1. amorphous mixed oxide of indium, gallium and zinc in the atomic proportions 2:2:1, In atom (bonded to 5 O at 2.09 to 2.27 Å), quenched structure 6, no defects: LAK on r²SCAN geometries (remark: such values missed their lab check, which had only other elements; a learned potential made the glass) quadrupole coupling C_Q of ¹¹⁵In 167 MHz
2. amorphous mixed oxide of indium, gallium and zinc in the atomic proportions 10:1:1, In atom (bonded to 5 O; 2.55 Å from the defect) at interstitial H (charge -1; as a hydroxyl; nearest metals In at 2.5 Å, In at 2.6 Å, In at 2.8 Å, In at 2.8 Å and Zn at 3.4 Å): r2SCAN meta-GGA (remark: such values missed their lab check, which had only other elements; a learned potential made the glass; it may ionize in a larger cell; metals trap two of the electrons, and in HSE06 such forms are almost never as stable as charge +1) quadrupole coupling C_Q of ¹¹⁵In 135 MHz, field-gradient asymmetry η 0.74
3. amorphous In-Zn mixed oxide with a molar In-to-Zn ratio of 1:1, In atom (bonded to 5 O; 3.51 Å from the defect) at interstitial H (charge -1; as H on metal; nearest metals Zn at 1.7 Å, Zn at 1.8 Å, In at 2.2 Å, Zn at 3.3 Å and Zn at 3.3 Å): HSE06 on r²SCAN geometries (remark: such values missed their lab check, which had only other elements; a learned potential made the glass; usually not the lowest form at this charge; includes a lasting rearrangement of the glass) quadrupole coupling C_Q of ¹¹⁵In 145 MHz
4. amorphous In-Ga mixed oxide with a molar In-to-Ga ratio of 3:1, In atom (bonded to 5 O at 2.02 to 2.35 Å), quenched structure 1, no defects: r²SCAN with semicore states (remark: such values missed their lab check, which had only other elements; a learned potential made the glass) quadrupole coupling C_Q of ¹¹⁵In -208 MHz
5. amorphous mixed oxide of indium, gallium and zinc in the atomic proportions 4:2:3, In atom (bonded to 5 O; 3.58 Å from the defect) at an O vacancy (charge +2; the missing O was bonded to 1 Ga and 2 Zn; nearest metals Zn at 2.0 Å, Ga at 2.1 Å, Zn at 2.3 Å, In at 3.5 Å and Ga at 3.6 Å): LAK on r²SCAN geometries (remark: such values missed their lab check, which had only other elements; a learned potential made the glass) quadrupole coupling C_Q of ¹¹⁵In 235 MHz
6. InGaZnO4 (amorphous), In atom (bonded to 5 O; 2.22 Å from the defect) at an O vacancy (charge +2; the missing O was bonded to 1 In and 3 Zn; nearest metals Zn at 2.0 Å, In at 2.2 Å, Zn at 2.4 Å, Zn at 2.7 Å and Zn at 3.3 Å): LAK on r²SCAN geometries (remark: such values missed their lab check, which had only other elements; a learned potential made the glass; includes a lasting rearrangement of the glass) quadrupole coupling C_Q of ¹¹⁵In 297 MHz
7. amorphous In-Zn mixed oxide with a molar In-to-Zn ratio of 1:3, In atom (bonded to 6 O at 2.10 to 2.31 Å), quenched structure 2, no defects: r²SCAN with semicore states (remark: such values missed their lab check, which had only other elements; a learned potential made the glass) quadrupole coupling C_Q of ¹¹⁵In 181 MHz
8. amorphous In-Ga mixed oxide with a molar In-to-Ga ratio of 1:1, In atom (bonded to 7 O; to 6 O without the defect; 2.53 Å from the defect) at interstitial H (charge -1; as a hydroxyl; nearest metals Ga at 2.5 Å, Ga at 2.5 Å, Ga at 2.5 Å, In at 2.5 Å and Ga at 3.1 Å): r2SCAN meta-GGA (remark: such values missed their lab check, which had only other elements; a learned potential made the glass; metals trap two of the electrons, and in HSE06 such forms are almost never as stable as charge +1; includes a lasting rearrangement of the glass) quadrupole coupling C_Q of ¹¹⁵In 318 MHz, field-gradient asymmetry η 0.20
9. amorphous mixed oxide of indium, gallium and zinc in the atomic proportions 5:1:3, In atom (bonded to 5 O; 2.98 Å from the defect) at interstitial H (charge +1; as a hydroxyl; nearest metals In at 2.5 Å, In at 2.7 Å, Zn at 2.8 Å, In at 2.9 Å and In at 3.0 Å): LAK on r²SCAN geometries (remark: such values missed their lab check, which had only other elements; a learned potential made the glass) quadrupole coupling C_Q of ¹¹⁵In -147 MHz
10. amorphous In-Zn oxide (In:Zn = 5:1), In atom (bonded to 5 O; 3.67 Å from the defect) at interstitial H (charge -1; as H on metal; nearest metals In at 1.9 Å, In at 2.0 Å, In at 2.2 Å, In at 3.2 Å and Zn at 3.3 Å): LAK on r²SCAN geometries (remark: such values missed their lab check, which had only other elements; a learned potential made the glass; usually not the lowest form at this charge) quadrupole coupling C_Q of ¹¹⁵In -293 MHz
11. amorphous In-Ga-Zn oxide (In:Ga:Zn = 3:1:2), In atom (bonded to 5 O; to 6 O without the defect; 2.48 Å from the defect) at an O vacancy holding one H (charge +1; as H on metal; the missing O was bonded to 2 In and 2 Zn; nearest metals Zn at 1.8 Å, In at 2.1 Å, In at 2.5 Å, Zn at 2.6 Å and In at 3.1 Å): r2SCAN meta-GGA (remark: such values missed their lab check, which had only other elements; a learned potential made the glass; the sign means little, as η is near 1) quadrupole coupling C_Q of ¹¹⁵In -217 MHz, field-gradient asymmetry η 0.96
12. amorphous In-Ga-Zn oxide (In:Ga:Zn = 3:1:1), In atom (bonded to 5 O; 2.83 Å from the defect) at interstitial H (charge -1; as a hydroxyl; nearest metals In at 2.5 Å, Zn at 2.7 Å, In at 2.7 Å, In at 2.8 Å and Zn at 3.1 Å): r2SCAN meta-GGA (remark: such values missed their lab check, which had only other elements; a learned potential made the glass; it may ionize in a larger cell; metals trap two of the electrons, and in HSE06 such forms are almost never as stable as charge +1) quadrupole coupling C_Q of ¹¹⁵In -256 MHz, field-gradient asymmetry η 0.40